Computed values

- methylated amorphous SiO2 (a model of SiOCH), with 2.8 Si-CH3 and 1.4 OH per nm², reaction O-H* + RuCpEt(CO)2 → O-RuEt(CO)2* + CpH (RuCpEt(CO)2 = dicarbonyl(cyclopentadienyl)(ethyl)ruthenium) at a full inhibitor layer of acetic acid (bound by AcOH + OH* → C2H3O2* + H2O; 0.7 per nm²), 1.45 nm² cell, gas at 10 Pa: transition-state theory on r2SCAN+rVV10 (remark: not checked against measurements; one patch of a glass that a learned potential made; the slab may have a lower form; with estimated vibrations) Arrhenius activation energy referenced to the adsorbed state at 250 °C 1.65 eV, log₁₀ of the Arrhenius prefactor for the surface reaction starting from the adsorbed state, in s⁻¹, at 250 °C 12.4, log10 of the surface reaction rate constant relative to the adsorbed state, k in s⁻¹, T = 250 °C -3.5, log10 of the backward rate constant (s⁻¹) at 250 °C 11.1, Arrhenius activation energy for desorption of the gaseous product at 250 °C 0.92 eV, log10 A (s⁻¹) for desorption of the gaseous product at 250 °C 17.5
- two-atom system of uncharged Rb and Sb in free space, ΔE = E_pair − ΣE_atom, lowest electronic state identified: scalar-relativistic ωB97M-V (remark: not checked against measurements) interaction energy at a separation of 0.7 Å 959.1 eV, interaction energy at a separation of 0.8 Å 582.7 eV, interaction energy at a separation of 0.9 Å 363.3 eV, interaction energy at a separation of 1 Å 236.0 eV, interaction energy at a separation of 1.1 Å 158.7 eV, interaction energy at a separation of 1.2 Å 109.0 eV
- wurtzite ZnO with Se on 2.08% of the anion sites, stress-free, Zn48O47Se cell: r2SCAN+rVV10 (remark: the same calculation in HSE06 missed its lab check) theoretical band gap (counting any defect levels) 1.1 eV
- aqueous-phase conversion of [SeO₃(OH)]⁻ to [SeO₄]²⁻ with release of H⁺: r2SCAN-D4/SMD//B3LYP-D4 with 12 explicit outer waters (remark: the same calculation in ωB97M-V/SMD missed its lab check; the method's mean absolute error on like measurements is 2.6 log units) pKa (25 °C) 2.1
- HfZrO₄ in Pc, gallium atom occupying a hafnium lattice site, polar orthorhombic phase, Hf and Zr in alternate (001) planes, charge -1, atom: Hf with 7 O at 2.03 to 2.28 Å, 3.7 Å from the defect: r2SCAN ΔSCF (remark: such values missed their lab check, which had only other elements; the frozen core may make Hf's shifts 10 to 20% too large) ΔBE(Hf 4f) vs. defect-free bulk -0.35 eV, initial-state contribution to the Hf 4f core-level shift relative to the perfect crystal -0.36 eV, final-state contribution to the Hf 4f core-level shift relative to the perfect crystal 0.01 eV
- pristine (001) facet of C54-type TiSi₂, surface Ti atom (bonded to 8 Si, and to Cl and Zr of the adsorbate; level with the adsorbate-free surface's top heavy atom; one of 2 alike) beside intact adsorbed ZrCl4, at a coverage of 0.64/nm²: r2SCAN on r2SCAN+rVV10 geometries (remark: the thin slab distorts; the surface is metastable, as it has a lower form; partly dissociated, with a bond stretched by over 18%) Bader effective charge of titanium in the ground state 1.32 e, net Bader charge of the core-ionized titanium atom, core-hole charge included 0.92 e
- monoclinic HfO₂ in P2₁/c, lithium atom occupying a hafnium lattice site, charge -2, spin 1/2, about C1 symmetry, nucleus: Hf with 7 O at 2.04 to 2.22 Å, 2.21 Å from the atom with the most spin: PBEsol on HSE06 geometries (remark: this charge is never the stable one) Voronoi spin population of the atom -0.011 electrons
- clean Ru(0001) surface, reaction AlMe3 → AlMe2* + Me* (AlMe3 = trimethylaluminium) at a full inhibitor layer of butanethiol (bound by BuSH → C4H9S* + ½ H2; 5.7 per nm²), lateral cell area 1.57 nm², under 10 Pa of gas: transition-state theory on optB88-vdW//r2SCAN+rVV10 (remark: not checked against measurements; from a constrained structure, not a true saddle; the inhibitors move aside, over an unknown barrier; the product can fall back, so it assumes a further step that takes 1 s; the top may be a constrained point on the way into the layer; with estimated vibrations) log10 of the net turnover frequency in s⁻¹ at 150 °C, neglecting competing reactions -19.4, log10 of the net turnover frequency in s⁻¹ at 250 °C, neglecting competing reactions -18.2, log10 of the net turnover frequency in s⁻¹ at 350 °C, neglecting competing reactions -17.6
- bond-breaking step BH₃* → BH₂* + hydrogen adatom on molybdenum (110) with a preadsorbed (CH₃)₃CN density of 2.9 nm⁻², A = 1.75 nm²: optB88-vdW//rev-vdW-DF2 (remark: the same calculation in rev-vdW-DF2 missed its lab check on clean surfaces' barriers; the barrier may be too high, as the path starts above the reactants' lowest state; the clean surface's cell may differ in width) ETS(covered) − ETS(clean), both relative to the gas phase 0.10 eV
- Si_Te in free-standing monolayer 2H-MoTe₂: r2SCAN+rVV10 + spin-orbit coupling (remark: such values missed their lab check) (-/0) acceptor level above the valence band 1.03 eV, (-/0) acceptor level below the conduction band 0.01 eV, ε(0/-1) vs. vacuum -3.92 eV
- amorphous InGaZnO4 of low density (4.75 g/cm³), Ga atom (bonded to 4 O; 2.04 Å from the defect) at an O vacancy (charge +2; the missing O was bonded to 2 In and 1 Ga; nearest metals Ga at 2.0 Å, In at 2.4 Å, Zn at 2.8 Å, Ga at 2.8 Å and In at 2.8 Å): HSE06 on r2SCAN geometries (remark: such values missed their lab check; a learned potential made the glass; includes a lasting rearrangement of the glass) ⁷¹Ga quadrupolar coupling constant C_Q -10.5 MHz
- PF₃(ads) on CoSi₂(111) with Si termination: r2SCAN+rVV10//rev-vdW-DF2 (remark: the same calculation in rev-vdW-DF2 missed its lab check on binding energies) Gibbs adsorption energy within the harmonic approximation at 200 °C and 10 Pa -0.38 eV, Gibbs adsorption energy within the harmonic approximation at 300 °C and 10 Pa -0.12 eV, Gibbs adsorption energy within the harmonic approximation at 400 °C and 10 Pa 0.13 eV